WC gives the (110) surface of Ti2NbCN2 (space group I4mm) (8.6 Å film) (remark: doubtful: it includes the strain energy of another functional's geometry) a surface energy of 1.74 J/m².
DFT (LDA) predicts that tetragonal Au₂BaSi(110) surface (space group I4₁/amd) (3.8 Å film) (remark: doubtful: it includes the strain energy of another functional's geometry) has a surface energy of 0.78 J/m².